Computed values

Compound & Theory & Remark & Exchange rate per path for step descent at 25 °C [s⁻¹] & Exchange rate per path for step descent at 100 °C [s⁻¹] & Exchange rate per path for step descent at 250 °C [s⁻¹] & Exchange rate per path for step descent at 400 °C [s⁻¹] \\
\hline
isolated Hf adatom at the B-type step (triangular microfacet) on Pd(111) & transition-state theory on PBEsol & the same calculation in r2SCAN+rVV10 missed its lab check on barriers; the adatom is metastable, as it's lower once it enters or rearranges the surface; the program warned about an electronic state; the prefactor is assumed, and may be tenfold off; only a scale, as the barrier is under 3 kT & 1.5e+12 & 1.7e+12 & 1.8e+12 & 1.9e+12 \\
Ti monomer at a close-packed step on Rh(100) & transition-state theory on RPBE with PBEsol's prefactor & the same calculation in r2SCAN+rVV10 missed its lab check on barriers; the prefactor is assumed, and may be tenfold off & 20 & 3400 & 1.2e+06 & 3.1e+07 \\